Calculations on the band of the Si-O stretch of OH bonded to Hf and Si (one mode per cell) at the reacting site after the step O-HfCl3* + H2S → O-HfCl2(SH)* + HCl (earlier: HfCl4 binds at O-H and loses Cl as HCl) on hydroxylated (101) face of α-cristobalite SiO2 with 4.9 OH nm⁻² present as single silanols (slab model with a cell area of 1.6 nm²) with rev-vdW-DF2 (remark: not checked against measurements; the product may have lower forms) yield an out-of-plane IR intensity per cell of 52 km/mol.

Calculations on the band of the C-C stretch of CH bonded to two C and Rh (mixed with the bend of CH bonded to two C and Rh; skeletal bend at CH bonded to two C and Rh; the 3rd highest in wavenumber of 3 such; one mode per cell) at the reacting site after the step RuCp2 → Ru(C5H5)* + C5H5* on clean Rh(111) (slab model with a cell area of 1.0 nm²) with rev-vdW-DF2 (remark: not checked against measurements; the product may have lower forms) yield an out-of-plane IR intensity per cell of 0.1 km/mol.

Calculations on the band of the scissor of CH2 bonded to C and N (mixed with the antisymmetric deformation of CH3 bonded to C; the lower in wavenumber of 2 such; one mode per cell) at the reacting site before the step N-Hf(NH2)(NEtMe)2* + NH3 → N-Hf(NH2)2(NEtMe)* + HNEtMe (earlier: Hf(NEtMe)4 binds at N-H and loses NEtMe as HNEtMe, then NH3 replaces the grafted group's NEtMe with NH2, releasing HNEtMe) on β-Si3N4(0001) covered with NH2 (6.0 nm⁻²) and NH (6.0 nm⁻²) (slab model with a cell area of 1.5 nm²) with r2SCAN+rVV10 (remark: not checked against measurements) yield an out-of-plane IR intensity per cell of 0.0 km/mol.

Calculations on the band of the Si-H stretch of SiH3 bonded to Si (2 modes per cell) at the reacting site after the step Si2H6(g) → Si2H5* + H* (at two bonded surface atoms (bare Si and bare Ge)) on otherwise H-passivated (110) surface of Si (slab model with a cell area of 1.3 nm²) with PBEsol (remark: not checked against measurements; the product may have lower forms; rough, from few k-points) yield an in-plane infrared intensity I_x + I_y per cell of 120 km/mol.

Calculations on the band of the bend of OH bonded to three Al (the higher in wavenumber of 2 such; one mode per cell) at the reacting site after the step O-SiMe3* + AlMe3 → O-AlMe2* + SiMe4 (earlier: SiMe3(NMe2) binds at O-H and loses NMe2 as HNMe2) on hydroxylated α-Al2O3(0001) surface with 15.3 bridging OH groups per nm² (slab model with a cell area of 1.4 nm²) with PBEsol (remark: not checked against measurements; the product may have lower forms; rough, from few k-points) yield an in-plane infrared intensity I_x + I_y per cell of 130 km/mol.

Calculations on the band of the bend of OH bonded to Hf and Zr (the higher in wavenumber of 2 such; one mode per cell) at the reacting site after the step O-H* + ZrCl4 → O-ZrCl3* + HCl on HfO2(-111) (monoclinic, hydroxylated, terminal OH 2.3/nm², bridging OH 2.3/nm²) (slab model with a cell area of 1.3 nm²) with PBEsol (remark: not checked against measurements; the product may have lower forms) yield an out-of-plane IR intensity per cell of 64 km/mol.

With r2SCAN+rVV10, we obtain for the band of the rock of CH3 bonded to C (4 modes per cell) at the reacting site after the step Ru(dmbd)(CO)3 → Ru(dmbd)(CO)2* + CO* (dmbd = 2,3-dimethylbutadiene) on clean W(110) (slab model with a cell area of 1.1 nm²) (remark: not checked against measurements; the product may have lower forms) an out-of-plane IR intensity per cell of 15 km/mol.

Calculations on the band of the Mo-F stretch of F bonded to Mo (mixed with the Al-F stretch of F bonded to Al and Mo; one mode per cell) at the reacting site after the step MoF6 → MoF5* + F* on clean Al(111) (slab model with a cell area of 1.1 nm²) with rev-vdW-DF2 (remark: not checked against measurements; the product may have lower forms) yield an out-of-plane IR intensity per cell of 140 km/mol.